SrTiO3 in its perovskite form, (110) film at +2% biaxial strain, space group Cc, pseudocubic axes a ≤ b, single domain at 0 K and fixed strain by r2SCAN+rVV10 with PBEsol's Born charges and ε∞ (remark: this method missed its lab check; seems to include a switch that may be irreversible; the cell is polar, so this may be a frozen ferroelectric's response; omits the quantum motion that keeps real SrTiO3 non-polar) -> effective out-of-plane k value over ±1 MV/cm 251, out-of-plane induced polarization at 1 MV/cm 22.16 μC/cm², out-of-plane W_st at 1 MV/cm 7.31 J/cm³
Ba-doped, O-deficient anatase TiO2 (1 Ba_Ti + 1 V_O in 8 f.u.), most stable configuration found, cell and ions fully relaxed, P1 symmetry, ideal anatase axes (a ≤ b), single-domain response at fixed strain, T = 0 K by GGA-PBEsol (remark: the same calculation in r2SCAN+rVV10 missed its lab check; the anatase cell is probably only metastable; the anatase cell is partly reconstructed; functionals give different space groups; the cell is polar, so this may be a frozen ferroelectric's response) -> large-signal ε_r (E ∥ a, ±1 MV/cm) 81.5, P_ind at 1 MV/cm along the less polarizable of +a and −a 6.30 μC/cm², stored energy density at 1 MV/cm along a (stiffer field polarity) 2.28 J/cm³, a-axis polarisation induced by a field of 1 MV/cm in the more polarisable sense 7.95 μC/cm², energy stored per unit volume at 1 MV/cm along a, in the more easily polarised sense 2.45 J/cm³
perovskite CaTiO3 with 3 La for Ca and 3 Al for Ti in 8 formula units, one quasi-random cell, stress-free, space group P1, pseudocubic axes a ≤ b ≤ c, single domain at 0 K and fixed strain by GGA-PBEsol (remark: the same calculation in r2SCAN+rVV10 missed its lab check; the perovskite cell's tilts and polarity may come from its cation order; the cell is polar, so this may be a frozen ferroelectric's response; r2SCAN+rVV10 overestimates undoped CaTiO3's permittivity) -> large-signal ε_r (E ∥ a, ±1 MV/cm) 71.7, P_ind at 1 MV/cm along the less polarizable of +a and −a 6.17 μC/cm², stored energy density at 1 MV/cm along a (stiffer field polarity) 2.92 J/cm³, a-axis polarisation induced by a field of 1 MV/cm in the more polarisable sense 6.36 μC/cm², energy stored per unit volume at 1 MV/cm along a, in the more easily polarised sense 3.02 J/cm³
rutile-type TiO2 with 2 substitutional Al on the Ti sublattice and 1 vacancy on the O sublattice per 8-formula-unit cell, epitaxial (100) film at -2% biaxial strain, lowest in energy of the configurations tested, P1, referred to ideal rutile axes, mechanically clamped monodomain at 0 K by LDA (remark: the same calculation in r2SCAN+rVV10 missed its lab check; undoped rutile TiO2 comes out much too soft) -> effective out-of-plane k value over ±1 MV/cm 35.1, induced polarization along the film normal at E = 1 MV/cm (stiffer bias polarity) 2.82 μC/cm², capacitive energy density at 1 MV/cm (E ⊥ film plane, stiffer bias direction) 1.39 J/cm³
TiO2 (rutile), monodomain epitaxial (111) film, misfit strain -0.5%, C2/m symmetry, a ≤ b in the ideal rutile setting, at 0 K and constant strain by LDA (remark: the same calculation in r2SCAN+rVV10 missed its lab check; undoped rutile TiO2 comes out much too soft) -> effective out-of-plane k value over ±1 MV/cm 216, out-of-plane induced polarization at 1 MV/cm 19.06 μC/cm², out-of-plane W_st at 1 MV/cm 8.54 J/cm³
TiO2 (anatase, 16 f.u.) with Ti partially replaced by 1 Mg and 2 Ta, lowest-energy arrangement identified, zero stress, space group P-4m2, ideal anatase setting with a ≤ b, monodomain, clamped (constant-strain) response at 0 K by LDA (remark: the same calculation in r2SCAN+rVV10 missed its lab check) -> large-signal permittivity along b over ±1 MV/cm 50.2, b-axis polarization induced by an electric field of 1 MV/cm 4.36 μC/cm², energy stored per unit volume in a 1 MV/cm field parallel to b 2.17 J/cm³
CaTiO3 in its perovskite form, (001) film at -1% biaxial strain, space group Pm, pseudocubic axes a ≤ b, single domain at 0 K and fixed strain by GGA-PBEsol (remark: the same calculation in r2SCAN+rVV10 missed its lab check; functionals disagree on whether it's polar; seems to include a switch that may be irreversible; the cell is polar, so this may be a frozen ferroelectric's response; r2SCAN+rVV10 overestimates undoped CaTiO3's permittivity) -> effective out-of-plane k value over ±1 MV/cm 258, induced polarization along the film normal at E = 1 MV/cm (stiffer bias polarity) 7.55 μC/cm², capacitive energy density at 1 MV/cm (E ⊥ film plane, stiffer bias direction) 3.32 J/cm³
perovskite BaTiO3 with 5 Zr for Ti in 8 formula units, one quasi-random cell, stress-free, space group Amm2, pseudocubic axes a ≤ b ≤ c, single domain at 0 K and fixed strain by r2SCAN+rVV10 with PBEsol's Born charges and ε∞ (remark: not checked against measurements; functionals give different space groups; the cell is polar, so this may be a frozen ferroelectric's response) -> large-signal ε_r (E ∥ a, ±1 MV/cm) 81.0, electric-field-induced polarisation in the a direction at 1 MV/cm 7.08 μC/cm², stored energy density at 1 MV/cm along a 3.39 J/cm³
anatase-phase TiO2 with 1 Nd substituted for Ti and 1 H inserted interstitially in a cell of 8 formula units, most stable configuration found, cell and ions fully relaxed, P1 symmetry, ideal anatase axes (a ≤ b), single-domain response at fixed strain, T = 0 K by LDA (remark: the same calculation in r2SCAN+rVV10 missed its lab check; the cell is polar, so this may be a frozen ferroelectric's response) -> large-signal ε_r (E ∥ a, ±1 MV/cm) 37.2, P_ind at 1 MV/cm along the less polarizable of +a and −a 3.20 μC/cm², stored energy density at 1 MV/cm along a (stiffer field polarity) 1.58 J/cm³, a-axis polarisation induced by a field of 1 MV/cm in the more polarisable sense 3.22 μC/cm², energy stored per unit volume at 1 MV/cm along a, in the more easily polarised sense 1.61 J/cm³
rutile-type TiO2 with 2 substitutional Al on the Ti sublattice and 1 vacancy on the O sublattice per 16-formula-unit cell, epitaxial (101) film at -2% biaxial strain, lowest in energy of the configurations tested, P1, referred to ideal rutile axes, mechanically clamped monodomain at 0 K by GGA-PBEsol (remark: the same calculation in r2SCAN+rVV10 missed its lab check; the rutile cell can't hold a distortion that may lower it; for one orientation of the dopants; the cell is polar, so this may be a frozen ferroelectric's response; undoped rutile TiO2 comes out much too soft) -> effective out-of-plane k value over ±1 MV/cm 219, induced polarization along the film normal at E = 1 MV/cm (stiffer bias polarity) 15.41 μC/cm², capacitive energy density at 1 MV/cm (E ⊥ film plane, stiffer bias direction) 5.72 J/cm³
Al/F co-substituted anatase TiO2 with 2 Al on the Ti sublattice and 2 F on the O sublattice per 8 f.u., most stable configuration found, cell and ions fully relaxed, P2221 symmetry, ideal anatase axes (a ≤ b), single-domain response at fixed strain, T = 0 K by r2SCAN+rVV10 with PBEsol's Born charges and ε∞ (remark: this method missed its lab check) -> large-signal permittivity along b over ±1 MV/cm 36.8, b-axis polarization induced by an electric field of 1 MV/cm 3.17 μC/cm², energy stored per unit volume in a 1 MV/cm field parallel to b 1.59 J/cm³
Be-alloyed rock-salt MgO containing 8 Be in place of Mg per 16 formula units, lowest-energy configuration found, zero stress, space group P1, pseudocubic axes a ≤ b ≤ c, single-domain response at 0 K and constant strain by LDA (remark: not checked against measurements; the rock-salt cell is probably only metastable; the rock-salt cell is far from its ideal form; r2SCAN+rVV10 misses the rise in permittivity seen in real (Be,Mg)O films) -> large-signal ε_r (E ∥ a, ±1 MV/cm) 9.56, P_ind at 1 MV/cm along the less polarizable of +a and −a 0.75 μC/cm², stored energy density at 1 MV/cm along a (stiffer field polarity) 0.37 J/cm³, a-axis polarisation induced by a field of 1 MV/cm in the more polarisable sense 0.76 μC/cm², energy stored per unit volume at 1 MV/cm along a, in the more easily polarised sense 0.38 J/cm³
SrZrO3 in its perovskite form, epitaxial (110) film, in-plane biaxial strain of +2%, orthorhombic Pnma, pseudocubic a ≤ b, monodomain, 0 K, strain held fixed by LDA (remark: not checked against measurements) -> effective out-of-plane k value over ±1 MV/cm 33.6, out-of-plane induced polarization at 1 MV/cm 2.89 μC/cm², out-of-plane W_st at 1 MV/cm 1.46 J/cm³
TiO2 (rutile), (111) epilayer with 50% of the coherency strain for RhO2, C2/m structure, axes of the rutile prototype with a ≤ b, monodomain at 0 K, mechanically clamped by r2SCAN+rVV10 with PBEsol's Born charges and ε∞ (remark: this method missed its lab check; its symmetry isn't settled; undoped rutile TiO2 comes out much too soft) -> effective out-of-plane k value over ±1 MV/cm 277, out-of-plane induced polarization at 1 MV/cm 24.47 μC/cm², out-of-plane W_st at 1 MV/cm 10.26 J/cm³
SrTiO3 (perovskite, 4 f.u. cell, 1 Cd in place of Sr), stress-free, space group P1, pseudocubic axes a ≤ b ≤ c, single domain at 0 K and fixed strain by GGA-PBEsol (remark: the same calculation in r2SCAN+rVV10 missed its lab check; functionals disagree on how polar it is; the cell is polar, so this may be a frozen ferroelectric's response; omits the quantum motion that keeps real SrTiO3 non-polar) -> large-signal ε_r (E ∥ a, ±1 MV/cm) 225, P_ind at 1 MV/cm along the less polarizable of +a and −a 18.22 μC/cm², stored energy density at 1 MV/cm along a (stiffer field polarity) 5.50 J/cm³, a-axis polarisation induced by a field of 1 MV/cm in the more polarisable sense 21.51 μC/cm², energy stored per unit volume at 1 MV/cm along a, in the more easily polarised sense 5.61 J/cm³
rutile-type TiO2 with 2 substitutional Al on the Ti sublattice and 1 vacancy on the O sublattice per 16-formula-unit cell, lowest-energy configuration found, (110) film coherently strained to IrO2, space group Cm, ideal rutile axes with a ≤ b, single domain at 0 K and constant strain by r2SCAN+rVV10 with PBEsol's Born charges and ε∞ (remark: this method missed its lab check; the rutile cell can't hold a distortion that may lower it; for one orientation of the dopants; the cell is polar, so this may be a frozen ferroelectric's response; undoped rutile TiO2 comes out much too soft) -> effective out-of-plane k value over ±1 MV/cm 49.8, induced polarization along the film normal at E = 1 MV/cm (stiffer bias polarity) 4.27 μC/cm², capacitive energy density at 1 MV/cm (E ⊥ film plane, stiffer bias direction) 2.11 J/cm³